- reconstructed clean m-HfO2(001) surface, subsequently with S substituted for O at 11.4 nm⁻², recoil ejection of Hf from the surface, kick along the outward normal to the Hf atom, which has 2 Hf-O and 5 Hf-S bonds to the surface and lies 1.36 Å below the highest atom, 1.06 nm² cell at 0 K, one trajectory after a recoil of 21.3 eV, the departing fragment being the kicked atoms with any ligands that hung on them, less any that have broken away: r2SCAN molecular dynamics surface-normal kinetic energy of the escaping fragment at 89.97 fs 7.94 eV, surface-normal kinetic energy of the escaping fragment at 108.99 fs 5.77 eV, surface-normal kinetic energy of the escaping fragment at 129.56 fs 4.36 eV, surface-normal kinetic energy of the escaping fragment at 161.64 fs 0.68 eV, surface-normal kinetic energy of the escaping fragment at 260.75 fs 0.65 eV, surface-normal kinetic energy of the escaping fragment at 319.02 fs 1.47 eV
- initially clean Si(100)-p(2×2) (asymmetric dimers) with 6.8 HBr/nm² added, recoil ejection of Br from the surface, kick along the outward normal to the Br atom, which has 1 Br-Si bond to the surface and is outermost, 1.18 nm² cell at 0 K, one trajectory after a recoil of 4.076 eV, the departing fragment being the kicked atoms with any ligands that hung on them, less any that have broken away: r2SCAN molecular dynamics (remark: may be off, as the trajectory didn't conserve energy well) surface-normal kinetic energy of the escaping fragment at 583.79 fs 0.16 eV, surface-normal kinetic energy of the escaping fragment at 823.59 fs 0.07 eV